Computed values

[PBEsol ΔSCF on HSE06 geometries] bilayer of a-Al₂O₃ on top of a-InGaZnO₄, Al atom (bonded to 5 O at 1.78 to 1.93 Å; 4.7 Å from the defect's centre; 1.1 Å into the amorphous Al2O3 from the interface) at an O vacancy with added N (charge +5; 1.9 Å into the amorphous InGaZnO4 from the interface) in a stack (remark: atoms' shifts narrowly missed their lab check; one small model of the interface; includes a wider rearrangement of the stack; an unsure alignment; atoms move off their sites; the passivant doesn't stay bonded at the defect; the frozen core made Al's shifts 12% off in test molecules): Al 2p core-level shift relative to the same atom in the defect-free structure = 0.83 eV, initial-state part of the defect-induced Al 2p BE shift (same atom, with vs. without the defect) = 0.87 eV, final-state relaxation contribution to the Al 2p BE shift vs. the same atom with no defect = -0.04 eV
[RPBE on r2SCAN+rVV10 geometries] a shorted capacitor of polar (Pca21) Hf0.5Zr0.5O2 (001) between O-ended IrO2(100) electrodes, 8 cation planes thick, ordered alloy, rutile IrO2 strained to fit the film, abrupt single-domain model, polarization counted from cubic fluorite, with 1/2 O added and 1/2 H added for each outermost cation at its top interface (remark: not checked against measurements; sensitive to spin): Δ[(φn,top + φn,bottom)/2] between polarization states (up − down) = 0.88 eV
[HSE06] HfZrO4 [Pc], Y on Hf's site next to interstitial H, polar orthorhombic phase, Hf and Zr in alternate (001) planes, charge -1, spin 1/2, about C1 symmetry, nucleus: O with 1 Hf at 2.10 Å, 2 Zr at 2.13 to 2.20 Å and 1 Y at 2.38 Å, 2.2 Å from the atom with the most spin (remark: this charge is never the stable one): local p-channel spin population (PAW-sphere projection) = 0.019 electrons
[RPBE ΔSCF on r2SCAN+rVV10 geometries] (2×2)-O/Ru(0001) (0.25 ML, hcp hollow), C atom (bonded to 2 H and 2 F) of intact adsorbed CH2F2, coverage 0.99 per nm² (remark: not checked against measurements): C 1s CLS (reference: C bonded to 2 H and 2 F in CH₂F₂ gas, adsorbate-free surface WF added) = -2.03 eV